With DFT-PBEsol, we obtain for the tetragonal Ag₈Rh (100) surface (#139) (8.5 Å film) a surface formation energy of 1.24 J/m^2.
With r2SCAN+SOC, we obtain for the rhombohedral Zn₃Mg₂Se₄Te (112̄0) surface (#160) (4.1 Å film) (remark: doubtful: it includes the strain energy of another functional's geometry) a surface formation energy of 0.30 J/m^2.
With HSE12s, we obtain for the cubic GaCo₂Ir (110) surface (#216) (8.2 Å film) (remark: doubtful: it includes the strain energy of another functional's geometry) a surface formation energy of 1.36 J/m^2.
Calculations on the tetragonal PdCo₃Fe₄ (100) surface (#139) (3.8 Å film) with PBEsol+SOC yield a surface formation energy of 2.40 J/m^2.
With PET-OMat-S (machine-learned potential), we obtain for the (010) surface of Tb2Mo3Si4 (P21/c) (6.8 Å film) a surface formation energy of 1.94 J/m^2.
Calculations on the (010) surface of Ta2Pd (Fmmm) (12.8 Å film) with MS0 (remark: doubtful: it includes the strain energy of another functional's geometry) yield a surface formation energy of 2.54 J/m^2.
With AM05, we obtain for the tetragonal Ga₂Zr₂La (100) surface (#139) (4.3 Å film) (remark: doubtful: it includes the strain energy of another functional's geometry) a surface formation energy of 1.55 J/m^2.
Calculations on the tetragonal Co₂Ti₃ (110) surface (#123) (6.2 Å film) with DFT-PBEsol yield a surface formation energy of 2.02 J/m^2.
With HISS, we obtain for the tetragonal AuNiBaP (100) surface (#129) (5.8 Å film) (remark: doubtful: it includes the strain energy of another functional's geometry) a surface formation energy of 0.79 J/m^2.
Calculations on the trigonal TlYGeBr₆ (112̄0) surface (#149) (3.6 Å film) with DFT-PBEsol (remark: doubtful: the cell's symmetry or starting geometry may have kept it from a lower structure) yield a surface formation energy of 0.19 J/m^2.
Calculations on the (0001) surface of Ir2CoAl4 (R-3m) (13.3 Å film) with DFT-r2SCAN yield a surface formation energy of 1.62 J/m^2.
With DFT-HSE06, we obtain for the monoclinic BiIrP (010) surface (#14) (9.4 Å film) (remark: doubtful: it includes the strain energy of another functional's geometry) a surface formation energy of 1.18 J/m^2.
With revTPSS, we obtain for the orthorhombic AlGaN₂ (010) surface (#33) (15.7 Å film) (remark: doubtful: it includes the strain energy of another functional's geometry) a surface formation energy of 2.12 J/m^2.
With PET-OMAD-S (machine-learned potential), we obtain for a (010) slab of orthorhombic Sr₃As₂ (strontium arsenide) (#71) (6.0 Å film) a surface formation energy of 0.36 J/m^2.
Calculations on the (11-20) surface of SrTiO3 (R-3) (8.0 Å film) with rigid-ion Morse (force field) yield a surface formation energy of 0.98 J/m^2.
Calculations on the (10-11) surface of AlB2-type TaB2 (P6/mmm) (4.1 Å film) with PET-OMat-S (machine-learned potential) yield a surface formation energy of 1.97 J/m^2.
Calculations on the rhombohedral LaCaPTe (112̄0) surface (#160) (6.5 Å film) with SevenNet-0 (machine-learned potential) yield a surface formation energy of 0.83 J/m^2.
Calculations on the monoclinic MoMg₃N₄ (100) surface (#12) (9.0 Å film) with DFT-PBEsol yield a surface formation energy of 0.71 J/m^2.
Calculations on the (11-20) surface of LaYSeS (R3m) (16.1 Å film) with r2SCAN+SOC (remark: doubtful: it includes the strain energy of another functional's geometry) yield a surface formation energy of 1.06 J/m^2.
With WC, we obtain for the trigonal Ni₂SrF₆ (112̄0) surface (#162) (10.4 Å film) (remark: doubtful: it includes the strain energy of another functional's geometry) a surface formation energy of 0.77 J/m^2.
With PET-OMat-S (machine-learned potential), we obtain for the tetragonal Mn₃Nb₂Ta (110) surface (#123) (4.3 Å film) a surface formation energy of 2.34 J/m^2.
Calculations on the rhombohedral ZnHg₄Se₂Te₃ (112̄0) surface (#160) (6.6 Å film) with DFT-PBEsol yield a surface formation energy of 0.17 J/m^2.
With r2SCAN+rVV10, we obtain for the (110) surface of Pb2SSe (I41/amd) (8.5 Å film) a surface formation energy of 0.43 J/m^2.
Calculations on the (11-20) surface of InVSe2 (P-6m2) (6.6 Å film) with DFT-r2SCAN yield a surface formation energy of 0.72 J/m^2.
With DFT-HSE06, we obtain for the trigonal Sn₆CuAu₂Ni₃ (101̄0) surface (#164) (10.6 Å film) (remark: doubtful: it includes the strain energy of another functional's geometry) a surface formation energy of 1.00 J/m^2.
With PBEsol+SOC, we obtain for the (100) surface of UOSe (P4/nmm) (5.7 Å film) a surface formation energy of 1.14 J/m^2.
Calculations on the orthorhombic AgHS (110) surface (#40) (10.8 Å film) with DFT (LDA) (remark: doubtful: it includes the strain energy of another functional's geometry) yield a surface formation energy of 0.26 J/m^2.
With HISS, we obtain for the (110) surface of Y5CuGa4 (P4/mmm) (4.9 Å film) (remark: doubtful: it includes the strain energy of another functional's geometry) a surface formation energy of 1.08 J/m^2.
With DFT (LDA), we obtain for the cubic InNbTi₂ (110) surface (#225) (11.6 Å film) (remark: doubtful: it includes the strain energy of another functional's geometry) a surface formation energy of 2.04 J/m^2.
Calculations on the tetragonal PdTeI (001) surface (#131) (5.6 Å film) with rMS-RPBEl (remark: doubtful: it includes the strain energy of another functional's geometry) yield a surface formation energy of 0.13 J/m^2.
With DFT-r2SCAN, we obtain for the (10-10) surface of Y2GaTe (R-3m) (9.3 Å film) a surface formation energy of 1.13 J/m^2.
Calculations on the (100) surface of TiTa2NbC4 (I-4m2) (4.4 Å film) with DFT-PBEsol yield a surface formation energy of 2.02 J/m^2.